When Sn substituting for Al at the Σ3 (112)[1-10] symmetric tilt grain boundary in CsCl-type RhAl (substituting on the most compressed Al site, one solute atom per 0.87 nm²) is calculated with r2SCAN meta-GGA (remark: not checked against measurements), the E_seg vs. substitutional solute in bulk RhAl (E_seg < 0: segregation favored) is -0.32 eV.